According to HSE06, Ba3CoTa2O9 in P-3m1 has a calculated direct band gap of 3.85 eV and a calculated E_gap with SO coupling of 3.69 eV.
At the r2SCAN+U level, Ba2 Ga1 O6 U1 in No. 225 shows a ⟨V_Bader⟩(Ba) of 22.1 Å^3, a ⟨V_Bader⟩(Ga) of 7.2 Å^3, a ⟨V_Bader⟩(U) of 14.5 Å^3 and a ⟨V_Bader⟩(O) of 13.1 Å^3.
According to r2SCAN, Au1 La6 Pd2 in No. 71 has a total DOS at the Fermi energy calculated with SOC of 0.94 per eV per atom.
According to HSE06, Ca1 Mn4 Se8 in No. 166 has a calculated energy gap for one spin direction of 2.13 eV.